compound & method & E$_{c}$(AlAs) - E$_{c}$(In$_{0.375}$Ga$_{0.625}$As$_{0.375}$P$_{0.625}$) [eV] & E$_{v}$(In$_{0.375}$Ga$_{0.625}$As$_{0.375}$P$_{0.625}$) - E$_{v}$(AlAs) [eV] & calculated band gap of In$_{0.375}$Ga$_{0.625}$As$_{0.375}$P$_{0.625}$ [eV] & calculated band gap of AlAs [eV] \\
\hline
In$_{0.375}$Ga$_{0.625}$As$_{0.375}$P$_{0.625}$/AlAs grown on GaAs(001) & HSE06+SOC & 0.089 & 0.323 & 1.560 & 1.971 \\